Crystal & Space group & System & Theory & Work function [eV] \\
\hline
(100) Hf2NTi surface & Immm, No. 71 & film thickness 11.3 Å & HSE12s & 2.78 \\
(100) SZr surface & P4/nmm, No. 129 & film thickness 16.1 Å & r²SCAN & 3.28 \\